Calculated properties

r²SCAN run on BFe4Sn2 (I4/mcm) finished: energy of formation = 0.00 eV/atom
GGA-PBEsol run on Ru2TaSb (I4/mmm) finished: bulk modulus = 246 GPa
GGA-PBEsol run on B4Er3Rh (Pmmm) finished: energy of formation = -0.66 eV/atom
r²SCAN run on Cs2O2Zn (I4/mmm) finished: density = 4.50 g/cm³, energy above competing phases = 31 meV/atom, cohesive energy = 3.11 eV/atom
GGA-PBEsol run on TiTaN3 (Cmcm), (102) surface finished: surface energy = 1.38 J/m2
r2SCANh run on O32PdSn12Ti3 (Fmmm) finished: net moment = 0.00 μB/atom
HSE run on Cu2PaRbS4 (C2/m) finished: theoretical least direct gap = 2.25 eV, theoretical band gap with spin-orbit coupling = 1.88 eV, density = 4.82 g/cm³, energy above competing phases = -82 meV/atom
r²SCAN run on RbHf6N7 (R3m) finished: elongation of the equilibrium shape = 1
r²SCAN run on Sr2GaAl (R3m) finished: bulk modulus = 26 GPa
r²SCAN run on AlPt5Si (P4/mmm) finished: shear modulus = 92 GPa, Young's modulus = 245 GPa
the study of a defect in HSE06 (on r2SCAN's structures) run on LaO6SbTi (P2/c), hydrogen interstitial finished: interstitial hydrogen's donor level below the conduction-band bottom, by HSE06 = 0.76 eV, defect's acceptor level by HSE06, above the valence-band top = 4.83 eV, defect's deepest level by HSE06, from the nearer band edge = 0.76 eV
r2SCAN+rVV10 run on WC-type zirconium monosulfide, (11-20) slab finished: surface energy = 2.09 J/m2
vdW-DF-cx run on ReAlSi (P4/nmm) finished: density = 9.84 g/cm³, energy above competing phases = -113 meV/atom
r2SCAN+rVV10 run on SSeTi (Pnma), (001) slab finished: surface energy = 0.16 J/m2
rev-vdW-DF2 run on As2Sn2Sr (R-3m) finished: exfoliation energy = 34.8 meV/Å²
r²SCAN run on CuLuSe2 (P3m1) finished: density = 7.38 g/cm³, energy above competing phases = 16 meV/atom, cohesive energy = 4.67 eV/atom; vs lab value: CuLuSe2 (trigonal, P-3): density = 7.35 g/cm³ (X-ray)
r2SCAN+D4 run on H2HfO6Te (P1), (01-2) slab finished: surface energy = 0.94 J/m2
GGA-PBEsol run on Ni2SiTa (P6_3/mmc), (10-12) slab, spin-restricted finished: work function = 4.55 eV
G0W0@r2SCAN (with r2SCAN's spin-orbit coupling added) run on LuNbO6Sr2 double perovskite finished: theoretical least direct gap by G0W0 with spin-orbit coupling = 5.21 eV, theoretical excess of the least direct gap over the band gap by G0W0 with spin-orbit coupling = 0.10 eV
r²SCAN run on LaGdAl2O6 (R32) (remark: the magnetic order is undecided) finished: largest atomic moment = 6.88 μB, magnetisation = 0.77 T, lead of parallel spins over the best other order = 0.0 meV per magnetic atom
r2SCAN+rVV10 run on GdGe6In11SeTe35 (P1) finished: energy of formation = -0.21 eV/atom
HSE run on molybdic anhydride (MoO3) (P2_12_12_1) finished: theoretical band gap = 3.06 eV; vs lab value: MoO3 (Pnma): optical gap = 3.05 eV (direct edge, optical spectra)
r²SCAN run on Fe6GaNNi (F-43m) finished: density = 7.78 g/cm³, cohesive energy = 4.49 eV/atom, states at Fermi level = 0.553 per eV per atom
HSE run on Hf3O12Sc4 (P-1) finished: theoretical least direct gap = 6.08 eV, theoretical band gap with spin-orbit coupling = 5.98 eV
r2SCAN+rVV10 run on polonium(II) sulfide (PoS) (Cccm) finished: density = 6.97 g/cm³, cohesive energy = 2.75 eV/atom, states at Fermi level = 0.119 per eV per atom
r²SCAN run on Ca4Ga6Pt7 (Im-3m) finished: density = 10.59 g/cm³, cohesive energy = 4.78 eV/atom, states at Fermi level = 0.279 per eV per atom
r2SCAN+rVV10 run on gallium antimonate (GaSbO4) (I4_1md) finished: volume = 10.7 Å³/atom
r²SCAN run on Al4C5Si2 (C2/c) finished: volume = 11.0 Å³/atom
r²SCAN run on Hg2ZnBeTe4 (I-42m) finished: volume = 30.1 Å³/atom
r2SCAN+U, with Ho³⁺ and U = 5 eV run on HoO4Pa (I4_1/amd), U: 5, valence: 3, element: Ho (remark: with that U on Ho alone) finished: position of the highest filled 4f level by r2SCAN+U = -2.4 eV, position of the lowest empty 4f level by r2SCAN+U = 5.5 eV
r²SCAN run on ordered LiSrSb0.75As0.25 (Pmc2_1) finished: density = 4.27 g/cm³, energy above competing phases = 9 meV/atom, cohesive energy = 3.15 eV/atom
HSE run on BrGaTe (Pnnm) finished: theoretical band gap = 2.92 eV